{"compound": "Ti2TaNbC3", "space_group": "R3m", "system": "(11-20) surface, 4.6 Å film", "method": "PET-OMat-S (machine-learned potential)", "surface energy [J/m2]": 2.97}